First-principles data

- cubic Y₂O₃, N_{O}–Vac_{O} complex, charge 0, spin 1/2, about C1 symmetry, nucleus: Y with 5 O at 2.22 to 2.30 Å, with the most spin: HSE06 (remark: hardly checked against measurements for such a metal; the orbital term is left out, and may be large; the isotropic part lacks core polarization) smallest-magnitude principal value of the ⁸⁹Y hyperfine tensor -64.4 MHz, ⁸⁹Y hyperfine A-tensor eigenvalue of second-largest magnitude -65.6 MHz, ⁸⁹Y principal hyperfine coupling constant (largest in magnitude) -84.7 MHz